First-principles data

RhAsSe (space group P213) by r²SCAN+rVV10 => calculated band gap 1.11 eV
La3RuSbSiO2Br (space group P4/nmm, No. 129) by r2SCAN => bulk modulus 67 GPa